We ran r²SCAN+rVV10 on rhombohedral TlGa13Te20 [R3, No. 146] and found that its E_f is -0.3 eV per atom. We ran r²SCAN+rVV10 on NaSrCu2Sb2 [P-3m1] and found that its E_f is -0.5 eV per atom.